Simulation summary

Task: estimate the HSE06 result for an Ir_Zn center in zincite (zinc monoxide) (charge 0, spin 3/2, about C3v symmetry, nucleus: Zn with 4 O at 1.97 Å, 3.31 Å from the atom with the most spin, mean of 3 alike) (remark: the isotropic part lacks core polarization).
Answer: isotropic hyperfine coupling constant of ⁶⁷Zn -0.55 MHz and ⁶⁷Zn anisotropic hyperfine constant b (A∥ = a + 2b) -0.14 MHz